Within optB86b-vdW, HgCl2 (mercury(II) chloride) (space group Pnma) is found to have a calculated minimum direct energy gap of 2.69 eV. In experiments on HgCl2 (Pnma), the band gap is 4.4 eV. OsO4 (osmium tetroxide) (space group C2/c) was studied in DFT-PBE, where its calculated minimum direct energy gap equals 3.63 eV. B1 rubidium iodide (using the r2SCAN-rVV10 relaxed structure) was studied in B3LYP, where its calculated minimum direct energy gap equals 5.27 eV. Experimentally, it has a band gap of 6.1 eV (rocksalt). Within HSEsol, pyrite-type RuS2 (space group Pa-3) is found to have a calculated minimum direct energy gap of 2.30 eV. When it is measured, the smallest direct gap is 1.85 eV.